1. amorphous indium-gallium oxide (1:5 In:Ga), O atom (bonded to 2 Ga; to 3 Ga without the defect; 1.68 Å from the defect) at an O vacancy with two H 4.2 and 7.2 Å away (charge +2; as one H on metal and a hydroxyl; the missing O was bonded to 3 Ga; the metals nearest to the vacant site are Ga at 1.9 Å, Ga at 2.2 Å, Ga at 2.3 Å, Ga at 3.0 Å and Ga at 3.0 Å): HSE06 on r2SCAN geometries (remark: such values missed their lab check; a learned potential made the glass) ¹⁷O quadrupole coupling C_Q (eQV_zz/h) 6.12 MHz
2. a-InGaZnO (In:Ga:Zn = 5:1:6), O atom (bonded to 1 In and 3 Zn; 3.50 Å from the defect) at an O vacancy holding two H (charge +2; as one H on metal and a hydroxyl; the missing O was bonded to 2 In and 1 Ga; nearest metals Ga at 1.8 Å, In at 2.3 Å, In at 2.4 Å, Zn at 3.4 Å and Zn at 3.7 Å): LAK on r2SCAN geometries (remark: such values missed their lab check; a learned potential made the glass) ¹⁷O quadrupole coupling C_Q (eQV_zz/h) 3.19 MHz
3. amorphous gallium-zinc oxide (2:1 Ga:Zn), O atom (bonded to 2 Ga and 1 Zn; 2.85 Å from the defect) at an O vacancy holding one H (charge -1; as H on metal; the missing O was bonded to 2 Ga and 2 Zn; nearest metals Ga at 1.6 Å, Ga at 2.1 Å, Zn at 2.4 Å, Zn at 3.3 Å and Zn at 3.4 Å): HSE06 on r2SCAN geometries (remark: such values missed their lab check; a learned potential made the glass; metals trap two of the electrons; includes a lasting rearrangement of the glass) ¹⁷O quadrupole coupling C_Q (eQV_zz/h) 5.63 MHz
4. amorphous In-Zn oxide (In:Zn = 1:3), O atom (bonded to 1 In and 3 Zn at 1.96 to 2.41 Å), defect-free, quenched sample 6: r2SCAN with semicore states (remark: such values missed their lab check; a learned potential made the glass) ¹⁷O quadrupole coupling C_Q (eQV_zz/h) -3.82 MHz
5. amorphous gallium-zinc oxide (1:5 Ga:Zn), O atom (bonded to 1 Ga and 3 Zn at 1.86 to 2.09 Å), defect-free, melt-quenched sample 4: LAK on r2SCAN geometries (remark: such values missed their lab check; a learned potential made the glass) ¹⁷O quadrupole coupling C_Q (eQV_zz/h) -0.89 MHz
6. a-InGaZnO (In:Ga:Zn = 1:3:2), O atom (bonded to 1 In, 1 Ga and 1 Zn; 2.81 Å from the defect) at interstitial H (charge +1; as a hydroxyl; nearest metals Zn at 2.2 Å, Zn at 2.4 Å, In at 2.6 Å, Zn at 2.6 Å and Ga at 2.9 Å): LAK on r2SCAN geometries (remark: such values missed their lab check; a learned potential made the glass) ¹⁷O quadrupole coupling C_Q (eQV_zz/h) 4.50 MHz
7. amorphous indium-gallium oxide (2:1 In:Ga), O atom (bonded to 1 In and 2 Ga; 3.28 Å from the defect) at an O vacancy holding one H (charge -1; as H on metal; the missing O was bonded to 2 In and 2 Ga; nearest metals In at 1.9 Å, Ga at 2.1 Å, In at 2.2 Å, Ga at 2.3 Å and Ga at 3.4 Å): LAK on r2SCAN geometries (remark: such values missed their lab check; a learned potential made the glass; it may ionize in a larger cell; metals trap two of the electrons, and in HSE06 such forms are almost never as stable as charge +1; includes a lasting rearrangement of the glass) ¹⁷O quadrupole coupling C_Q (eQV_zz/h) 3.16 MHz
8. amorphous gallium-zinc oxide (1:2 Ga:Zn), O atom (bonded to 2 Ga and 1 Zn; 3.41 Å from the defect) at interstitial H (charge +1; as a hydroxyl; nearest metals Zn at 2.4 Å, Ga at 2.4 Å, Zn at 2.5 Å, Zn at 2.7 Å and Ga at 2.9 Å): r2SCAN (remark: such values missed their lab check; a learned potential made the glass) ¹⁷O quadrupole coupling C_Q (eQV_zz/h) 5.61 MHz, η (EFG) 0.54
9. amorphous gallium-zinc oxide (1:1 Ga:Zn), O atom (bonded to 1 Ga and 2 Zn; 3.07 Å from the defect) at an O vacancy (charge 0; the missing O was bonded to 2 Ga and 1 Zn; nearest metals Ga at 1.4 Å, Zn at 1.9 Å, Ga at 2.0 Å, Ga at 3.3 Å and Ga at 3.4 Å): HSE06 on r2SCAN geometries (remark: such values missed their lab check; a learned potential made the glass) ¹⁷O quadrupole coupling C_Q (eQV_zz/h) 4.83 MHz
10. amorphous In-Ga oxide (In:Ga = 1:1), O atom (bonded to 2 In and 1 Ga; 2.98 Å from the defect) at interstitial H (charge -1; as H on metal; nearest metals In at 1.8 Å, In at 2.2 Å, In at 2.5 Å, Ga at 3.0 Å and Ga at 3.2 Å): LAK on r2SCAN geometries (remark: such values missed their lab check; a learned potential made the glass; usually not the lowest form at this charge) ¹⁷O quadrupole coupling C_Q (eQV_zz/h) 5.44 MHz
11. amorphous indium-zinc oxide (2:1 In:Zn), O atom (bonded to 4 In; 3.56 Å from the defect) at an O vacancy (charge +2; the missing O was bonded to 3 In; nearest metals In at 2.0 Å, In at 2.0 Å, In at 2.2 Å, In at 3.4 Å and In at 3.4 Å): HSE06 on r2SCAN geometries (remark: such values missed their lab check; a learned potential made the glass; the sign means little, as η is near 1) ¹⁷O quadrupole coupling C_Q (eQV_zz/h) 1.65 MHz
12. a-InGaZnO (In:Ga:Zn = 1:4:1), O atom (bonded to 2 Ga; to 3 Ga without the defect; 2.62 Å from the defect) at an O vacancy holding two H (charge +2; as one H on metal and a hydroxyl; the missing O was bonded to 2 Ga and 1 Zn; nearest metals Ga at 1.8 Å, Ga at 1.9 Å, Zn at 2.6 Å, Ga at 2.9 Å and Ga at 3.7 Å): HSE06 on r2SCAN geometries (remark: such values missed their lab check; a learned potential made the glass) ¹⁷O quadrupole coupling C_Q (eQV_zz/h) 5.65 MHz
13. amorphous In-Ga-Zn oxide (In:Ga:Zn = 2:3:1), O atom (of a hydroxyl; neighbours Ga at 1.88 Å (which has 4 O), In at 2.15 Å (6 O); H at 0.975 Å; 0.98 Å from the defect) at interstitial H (charge +1; as a hydroxyl; nearest metals Ga at 2.4 Å, Ga at 2.6 Å, In at 2.7 Å, Ga at 2.8 Å and Ga at 3.0 Å): r2SCAN (remark: such values missed their lab check; a learned potential made the glass; the sign means little, as η is near 1) ¹⁷O quadrupole coupling C_Q (eQV_zz/h) 6.32 MHz, η (EFG) 0.88
14. amorphous gallium-zinc oxide (5:1 Ga:Zn), O atom (bonded to 3 Ga; 2.83 Å from the defect) at interstitial H (charge +1; as a hydroxyl; nearest metals Ga at 2.3 Å, Ga at 2.4 Å, Ga at 2.6 Å, Zn at 2.6 Å and Ga at 3.1 Å): LAK on r2SCAN geometries (remark: such values missed their lab check; a learned potential made the glass) ¹⁷O quadrupole coupling C_Q (eQV_zz/h) 5.34 MHz
15. a-InGaZnO (In:Ga:Zn = 10:1:1), O atom (bonded to 2 In and 1 Ga at 1.84 to 2.24 Å), defect-free, melt-quenched sample 7: LAK on r2SCAN geometries (remark: such values missed their lab check; a learned potential made the glass) ¹⁷O quadrupole coupling C_Q (eQV_zz/h) 4.72 MHz
16. amorphous In-Ga oxide (In:Ga = 1:2), O atom (bonded to 1 In and 2 Ga; 2.82 Å from the defect) at interstitial H (charge +1; as a hydroxyl; nearest metals Ga at 2.4 Å, In at 2.8 Å, Ga at 2.8 Å, In at 3.0 Å and Ga at 3.1 Å): HSE06 on r2SCAN geometries (remark: such values missed their lab check; a learned potential made the glass) ¹⁷O quadrupole coupling C_Q (eQV_zz/h) 5.70 MHz
17. a-InGaZnO (In:Ga:Zn = 3:1:2), O atom (bonded to 1 In, 1 Ga and 2 Zn; 2.52 Å from the defect) at an O vacancy (charge +2; the missing O was bonded to 2 In and 1 Zn; nearest metals Zn at 2.2 Å, In at 2.6 Å, In at 2.6 Å, Zn at 2.9 Å and In at 3.1 Å): r2SCAN (remark: such values missed their lab check; a learned potential made the glass) ¹⁷O quadrupole coupling C_Q (eQV_zz/h) 3.78 MHz, η (EFG) 0.85
18. amorphous indium-zinc oxide (5:1 In:Zn), O atom (bonded to 4 In at 2.08 to 2.21 Å), defect-free, melt-quenched sample 7: LAK on r2SCAN geometries (remark: such values missed their lab check; a learned potential made the glass) ¹⁷O quadrupole coupling C_Q (eQV_zz/h) -1.42 MHz
19. amorphous In-Ga-Zn oxide (In:Ga:Zn = 1:2:1), O atom (bonded to 1 In, 2 Ga and 1 Zn; 2.98 Å from the defect) at interstitial H (charge -1; as H on metal; nearest metals Ga at 1.5 Å, Ga at 2.6 Å, Ga at 2.8 Å, Ga at 3.4 Å and Zn at 3.4 Å): r2SCAN (remark: such values missed their lab check; a learned potential made the glass; usually not the lowest form at this charge; includes a lasting rearrangement of the glass; the sign means little, as η is near 1) ¹⁷O quadrupole coupling C_Q (eQV_zz/h) -2.42 MHz, η (EFG) 0.99
20. amorphous In-Ga oxide (In:Ga = 3:1), O atom (bonded to 3 In and 1 Ga; 2.60 Å from the defect) at an O vacancy holding one H (charge -1; as H on metal; the missing O was bonded to 3 In and 1 Ga; nearest metals Ga at 1.7 Å, In at 1.9 Å, In at 2.4 Å, In at 2.5 Å and In at 3.6 Å): r2SCAN (remark: such values missed their lab check; a learned potential made the glass; it may ionize in a larger cell; metals trap two of the electrons, and in HSE06 such forms are almost never as stable as charge +1) ¹⁷O quadrupole coupling C_Q (eQV_zz/h) 1.85 MHz, η (EFG) 0.88
21. amorphous In-Zn oxide (In:Zn = 1:1), O atom (bonded to 3 In and 1 Zn; 3.81 Å from the defect) at interstitial H (charge -1; as H on metal; nearest metals In at 1.8 Å, Zn at 2.6 Å, In at 3.1 Å, Zn at 3.1 Å and Zn at 3.1 Å): LAK on r2SCAN geometries (remark: such values missed their lab check; a learned potential made the glass; usually not the lowest form at this charge) ¹⁷O quadrupole coupling C_Q (eQV_zz/h) 2.58 MHz
22. amorphous indium-zinc oxide (1:5 In:Zn), O atom (bonded to 4 Zn at 1.94 to 2.03 Å), defect-free, melt-quenched sample 4: LAK on r2SCAN geometries (remark: such values missed their lab check; a learned potential made the glass) ¹⁷O quadrupole coupling C_Q (eQV_zz/h) -1.96 MHz
23. amorphous In2O3, O atom (bonded to 4 In at 2.11 to 2.25 Å), defect-free, quenched sample 6: r2SCAN with semicore states (remark: such values missed their lab check; a learned potential made the glass) ¹⁷O quadrupole coupling C_Q (eQV_zz/h) 2.12 MHz
24. a-InGaZnO (In:Ga:Zn = 3:1:1), O atom (bonded to 3 In and 1 Ga at 2.00 to 2.31 Å), defect-free, melt-quenched sample 7: r2SCAN with semicore states (remark: such values missed their lab check; a learned potential made the glass) ¹⁷O quadrupole coupling C_Q (eQV_zz/h) -2.00 MHz